Formula & Case & Theory & Remark & Result \\
\hline
Pca2₁ HfO$_{2}$ with 6.25% Gd on cation sites, compensated by vacancies on 1.56% of O sites & ε = -3% (biaxial), (001) film, Hf$_{30}$Gd$_{2}$O$_{63}$ SQS supercell, uniform P reversal along the tetragonal-mediated path & PBEsol & the same calculation in r2SCAN+rVV10 missed its lab check; real films switch at far lower fields & intrinsic coercive field for forward switching, from the steepest slope of the energy path 14.2 MV/cm; E$_{c}$ (intrinsic, max. path slope, backward) 11.1 MV/cm \\
MgZnO$_{2}$ (Pmc21) with 6.25% of the O sites occupied by H (2.6×10²¹ cm⁻³) & ordered alloy, periodic array of neutral dopants, site beside 2 Mg and 2 Zn, at the undoped r2SCAN lattice, site symmetry m, no spin-orbit coupling & LAK on r2SCAN geometries & not checked against measurements; another form is close in energy, and other methods may prefer it & E$_{F}$ − E$_{C}$ (rigid-band approximation, undoped host at the same electron concentration) 1.553 eV; rigid-band density of states at the Fermi level of the undoped host at the same electron concentration 3.4e+21 per eV per cm³ \\